C (P63/mmc), graphitic structure, in shear on (10-10) along [-12-10], other stresses relaxed by r²SCAN+rVV10 (remark: past the first instability in r2SCAN+rVV10) → C–C distance for the most elongated C–C neighbor pair under 21% shear strain 1.529 Å, C–C distance for the most elongated C–C neighbor pair under 24.5% shear strain 1.553 Å, C–C distance for the most elongated C–C neighbor pair under 25.4% shear strain 1.559 Å, C–C distance for the most elongated C–C neighbor pair under 26.2% shear strain 1.567 Å, C–C distance for the most elongated C–C neighbor pair under 28% shear strain 1.581 Å, C–C distance for the most elongated C–C neighbor pair under 31.5% shear strain 1.611 Å